{"compound": "SrB2PbO6", "space_group": "R-3", "system": "neutral Sr vacancy, 40-atom cell", "method": "LMBJ", "theoretical widest gap near the Fermi level [eV]": 2.605, "theoretical gap between filled and empty levels [eV]": 0.000}
{"compound": "B₂FeInO₆", "space_group": "#148", "method": "HSE06", "remark": "not the ground state", "theoretical widest gap near the Fermi level [eV]": 3.423, "theoretical gap between filled and empty levels [eV]": 3.423, "largest spin moment on one atom [μB]": 4.287}